Calculated properties

Crystal; Theory; Crystallographic density Dx [g/cm^3]; E_hull (compound itself excluded from the hull) [meV/atom]; Cohesive energy Ec [eV/atom]
Li2WO4(IV); r²SCAN; 6.04; 7; 5.63